Computed values

Q: What does HSE06 on r2SCAN geometries give for an O atom (bonded to 1 In, 1 Ga and 1 Zn; 3.11 Å from the defect) at interstitial H (charge +1; as a hydroxyl; nearest metals Zn at 2.4 Å, In at 2.6 Å, In at 2.7 Å, Zn at 2.9 Å and Zn at 3.0 Å) in melt-quenched amorphous InGaZnO4 (quench rate 3 K/ps) (remark: such values missed their lab check; a learned potential made the glass)?
A: The ¹⁷O NMR quadrupolar coupling parameter C_Q is 4.32 MHz.